First-principles data

r²SCAN run on Ni4Zn3Si (P4/mmm, #123) finished: C_abs/V of a small sphere in water (400–700 nm) = 24 μm²/μm³, C_abs/V of a small sphere in water (700–1350 nm) = 5.2 μm²/μm³
r²SCAN run on Sr2Ni2Ga3 (C2/m, #12) finished: C_abs/V of a small sphere in water (400–700 nm) = 20 μm²/μm³, C_abs/V of a small sphere in water (700–1350 nm) = 7.8 μm²/μm³